Calculated properties

- iron aluminum silicide Fe3Al2Si (space group P63/mmc), (10-10) slab, slab thickness = 12.4 Å: hybrid DFT (HSE06) work function φ 4.40 eV
- intermetallic ZrIrCu (space group Cmcm), (100) slab, slab thickness = 4.2 Å: hybrid DFT (HSE06) work function φ 4.63 eV
- intermetallic Ag3Al (space group C2/c), (001) slab, slab thickness = 11.7 Å: HSEsol work function φ 4.68 eV
- intermetallic BaNi3 (space group R-3m), (11-20) slab, slab thickness = 10.2 Å: HISS (remark: doubtful: the cells may be in different spin or electronic states, so their differences needn't come from the stated change) work function φ 2.57 eV